Calculated properties

Q: What does r²SCAN-L give for a two-dimensional (2D) nanosheet of Ta₂W₃S₁₀ (Cm) (1-layer slab)?
A: The E_vac − EF is 5.75 eV.

Q: What does DFT-r2SCAN give for LaGa₂Al₄ (100) (Cmmm) (8.5-Å-thick slab)?
A: The E_vac − EF is 4.00 eV.

Q: What does DFT-r2SCAN give for a slab model of the (100) surface of VGeSb (approximately 7 Å thick, indexed in the unit cell of the ordered structure)?
A: The E_vac − EF is 4.36 eV.

Task: estimate the r²SCAN+D3(BJ)-ATM result for the (11-20) surface of MgV4GaC2 (P-6m2) (7.3 Å film).
Answer: E_vac − EF 3.63 eV

Task: estimate the DFT-HSE06 result for a slab model of the (110) surface of Co₂PtNi₂ (~7 Å thick, indexed on the ordered crystal's axes, outermost Pt replaced by Mn) (remark: doubtful: the cells may be in different spin or electronic states, so their differences needn't come from the stated change).
Answer: E_vac − EF 4.00 eV

Task: estimate the SCAN+rVV10 result for Y₃PTe₂ (101̄0) (P3̄m1) (3.6-Å-thick slab).
Answer: E_vac − EF 4.11 eV

Task: estimate the DFT (LDA) result for FeAl₆Si₂ (101̄0) (P6̄2m) (5.8-Å-thick slab).
Answer: E_vac − EF 4.35 eV

Task: estimate the TM result for BaFeP (100) (P4/nmm) (9.5-Å-thick slab).
Answer: E_vac − EF 2.71 eV

Q: What does mBEEF give for a (311) film of AuAl2 (about 13 Å thick, with In for the outermost Al)?
A: The E_vac − EF is 4.65 eV.

Q: What does DFT-HSE06 give for NbMo₂Pt (110) (Ama2) (10.2-Å-thick slab)?
A: The E_vac − EF is 4.33 eV.

Task: estimate the DFT-HSE06 result for Sc₅PdGa₄ (101) (P4/mmm) (13.0-Å-thick slab).
Answer: E_vac − EF 3.56 eV

Q: What does DFT-HSE06 give for the (001) surface of MgSc6Ir5 (Immm) (13.7 Å film)?
A: The E_vac − EF is 3.73 eV.

Task: estimate the DFT (LDA) result for a (010) film of Hf2TiIrO8 (about 10 Å thick ({110} on the underlying tetragonal axes)) (remark: doubtful).
Answer: E_vac − EF 5.91 eV

Task: estimate the r²SCAN+SOC result for W₃Si₄ (100) (I4/mmm) (4.8-Å-thick slab).
Answer: E_vac − EF 4.66 eV

Q: What does DFT-r2SCAN give for Ti₄AlSb (110) (C2/m) (3.4-Å-thick slab)?
A: The E_vac − EF is 3.11 eV.

Q: What does vdW-DF3-opt1 give for a slab model of the (110) surface of TiRh₂Al₃ (~8 Å thick, indexed on the ordered crystal's axes, outermost Al replaced by Cu)?
A: The E_vac − EF is 4.67 eV.

Task: estimate the MS1 result for ThRuSi₃ (100) (I4mm) (4.2-Å-thick slab).
Answer: E_vac − EF 4.17 eV

Q: What does DFT-r2SCAN give for Ca₂PdIn (110) (P4/mmm) (5.0-Å-thick slab)?
A: The E_vac − EF is 3.04 eV.

Q: What does DFT-r2SCAN give for Ir₈In (110) (I4/mmm) (11.6-Å-thick slab)?
A: The E_vac − EF is 5.47 eV.

Q: What does HSE12s give for RhPdNiAl (110) (F4̄3m) (6.3-Å-thick slab) (remark: doubtful)?
A: The E_vac − EF is 4.50 eV.

Task: estimate the DFT-HSE06 result for a neutral Nb vacancy in a sheet of NbSn2S6 (36-atom cell).
Answer: E_vac − EF 6.91 eV

Task: estimate the HSEsol result for Mg₂Rh (101̄0) (P6̄2m) (19.4-Å-thick slab).
Answer: E_vac − EF 3.75 eV

Task: estimate the DFT-r2SCAN result for the (100) surface of La3Cu2Zn7 (C2/m) (8.8 Å film).
Answer: E_vac − EF 3.11 eV

Task: estimate the EV93 result for PtNi₈ (101) (I4/mmm) (12.8-Å-thick slab).
Answer: E_vac − EF 4.08 eV